DFT results

SrZn2F6 (strontium zinc fluoride) (space group #162), (11-20) surface, 10.6 Å thick layer | HSE06 | average distance from each atom to its closest neighbor: 2.040 angstrom | film thickness (nucleus to nucleus): 9.817 angstrom | smallest interatomic separation: 1.910 angstrom
K2HgCl4 (potassium mercury chloride) (space group #12), (001) surface, 6.9 Å thick layer | HSEsol | computed lowest direct band-gap energy E_dir: 4.465 eV
Sn3Ge4 (tin germanide) (space group #1), Mn_Sn center (site 2 of 6), 1 out of 12 | PBEsol | density of electronic states g(E) within roughly 0.4 eV on either side of the Fermi level: 0.182 states/eV per atom | spin polarization near the Fermi level: 11.55 % | net μ_spin per cell: 3.443 μB | maximum local spin moment: 3.386 μB
InPS2Se2 (space group #5), (100) surface, 11.8 Å thick layer | PBEsol | average distance from each atom to its closest neighbor: 2.182 angstrom | film thickness (nucleus to nucleus): 11.42 angstrom | smallest interatomic separation: 2.040 angstrom